Computed values

When the removal of one surface atom as GeF4(g) on Si0.5Ge0.5(100), with OH on each dimer's Si and H on its Ge, on alternate sides of the row, after replacing 3.3 OH per nm² by F (1.23 nm² surface cell) is calculated with r²SCAN+rVV10 (remark: not checked against measurements; an upper bound; one random arrangement of the alloy), the lowest removal energy found among the sites, with any ligands supplied by the surface is 9.30 eV.
We ran r2SCAN meta-GGA on polar orthorhombic (Pca21) Hf0.5Zr0.5O2 with Sr on 3.12% of the cation sites and compensating vacancies on 1.56% of the O sites ((001) film, +1% epitaxial strain, one Zr16Hf15SrO63 SQS supercell) (remark: not checked against measurements) and found that its lattice parameter a is 5.331 angstrom, its cell length b is 5.108 angstrom and its cell parameter c is 5.073 angstrom.
When wurtzite-type GaN with magnesium substituted on 8.33% and zirconium on 8.33% of the cation sites ((0001) film, 0% epitaxial strain, one Ga40Mg4Zr4N48 SQS supercell) is calculated with r²SCAN+rVV10, the mean Born effective charge of N, ⊥ c is -2.69 e and the Z*_33(N), mean, with axis 3 along c is -2.86 e.
When the etch step (*O)3SiF + NH3(g) → (*O)2SiF(NH2) + *OH (NH3 breaking the Si-O back bond) on (101)-oriented α-cristobalite SiO2 with 4.9 single surface silanol groups per square nanometer (1.63 nm² surface cell) is calculated with r²SCAN+rVV10 (remark: charges from the smooth valence density), the net charge of the gas-derived atoms from Bader analysis of the adsorbed product state is -0.03 e.
We ran r²SCAN with spin–orbit coupling + Boltzmann transport with a constant mean free path on orthorhombic YPb2 in Cmcm, #63 (relaxed using the r2SCAN functional, c the shortest axis and b the longest) (remark: the same calculation in r2SCAN missed its lab check; a component's sign depends on the scattering that is assumed) and found that its 295 K ordinary Hall coeff. (low field, B along a, − for electrons, + for holes) is 0.453 ×10⁻¹⁰ m³/C, its normal Hall coefficient at 295 K (low field along b, negative for n-type conduction) is 0.866 ×10⁻¹⁰ m³/C, its initial slope dρ_H/dB of the ordinary Hall resistivity at 295 K for B ∥ c (negative if electron-like) is 0.447 ×10⁻¹⁰ m³/C and its low-field ordinary Hall constant at 295 K, averaged over field directions (positive if hole-like) is 0.589 ×10⁻¹⁰ m³/C.
When wurtzite-type Al0.67Sc0.33N with magnesium substituted on 4.17% and titanium on 4.17% of the cation sites (no applied stress, one SQS realization with cell contents Al28Sc16Ti2Mg2N48) is calculated with r²SCAN+rVV10 (remark: this method missed its lab check), the electromechanical coupling coefficient k_t² is 24.3 %.
We ran DD-RSH-CAM on N_i in rhombohedral MoS2 (remark: a lower state may be missing; this method missed its lab check) and found that its highest stable defect charge state is 0.00 e and its lowest stable defect charge state is -1 e.
When gaseous SnCl4(thf) (name: tetrachloro(tetrahydrofuran)tin) is calculated with ωB97M-V//ωB97X-D3(BJ), the Cl 3p character of the added electron's orbital in the dissociated anion is 49 %, the Sn 5s character of the added electron's orbital in the dissociated anion is 34 %, the Sn 5p character of the added electron's orbital in the dissociated anion is 12 % and the r_rms of the excess-electron orbital (fragmented anion) is 2.3 angstrom.
We ran r²SCAN+rVV10//rev-vdW-DF2 on the reaction acac* + HCOOH* → Hacac* + HCOO* on Ni(111) (Hacac: acetylacetone (enol), acac: acetylacetonate) (remark: not checked against measurements) and found that its ΔE_rxn (species adsorbed separately) is -0.29 eV.
We ran r2SCAN meta-GGA on a Ga atom (bonded to 5 O; to 4 O without the defect; 3.59 Å from the defect) at an O vacancy holding one H (charge -1; as H on metal; the missing O was bonded to 2 In and 2 Zn; nearest metals Zn at 1.5 Å, Zn at 2.1 Å, In at 2.5 Å, In at 2.5 Å and In at 2.9 Å) in amorphous indium gallium zinc oxide with an atomic ratio of In:Ga:Zn = 2:1:1 (remark: not checked against measurements; a learned potential made the glass; it may ionize in a larger cell; metals trap two of the electrons, and in HSE06 such forms are almost never as stable as charge +1; includes a lasting rearrangement of the glass; without the cell's charged background, about 0.2 eV higher per unit of positive charge; with the core hole its sign may differ) and found that its Ga 1s BE shift (initial state only) vs. mean Ga BE of the defect-free film is 0.27 eV and its Ga 1s binding energy shift without final-state effects, relative to the same atom in the absence of the defect is 0.15 eV.
We ran ωB97M-V/SMD//B3LYP-D4 with no outer waters on aqueous [Ru(C2O4)(OH)(H2O)3] (octahedral, doublet, ligand bound by 2 carboxyl O; ligand, in any protonation state: oxalate) and found that its Ru partial atomic charge (IAO) is 1.33 e, its intrinsic atomic orbital charge on the oxalate ligand is -1.39 e, its net charge of the coordinated OH group in the intrinsic atomic orbital basis is -0.49 e, its average H2O ligand charge (IAO) is 0.18 e, its partial charge on the most positive H atom from intrinsic atomic orbital analysis is 0.445 e and its spin population ρ_s(Ru) is 0.87.
When AlN (wurtzite), Zr content 6.25% of cation sites, compensating cation vacancies 2.08% of cation sites ((0001) film, -2% epitaxial strain, one Al44Zr3N48 SQS supercell) is calculated with r2SCAN meta-GGA (remark: not checked against measurements), the c-axis longitudinal acoustic velocity with piezoelectric stiffening is 10.47 km s⁻¹.